Calculated properties

With DFT-r2SCAN, we obtain for the (112̄0) face of Ti₄InBiN₂ in P6̄m2 (film thickness 6.4 Å) a surface energy per unit area of 1.4 J/m2. Calculations on the (100) surface of Y2HfGa2 in P4/mbm (10.9 Å film) with r2SCAN+SOC (remark: doubtful: it includes the strain energy of another functional's geometry) yield a surface energy per unit area of 1.7 J/m2. Calculations on the (110) surface of Ca2Ta2O7 in C2/m (16.3 Å film) with DFT-PBEsol yield a surface energy per unit area of 0.8 J/m2. Calculations on the (1 0 0) face of ScCuSSe in C2/m (film thickness 6.2 Å) with r2SCAN+D3(BJ) yield a surface energy per unit area of 0.6 J/m2.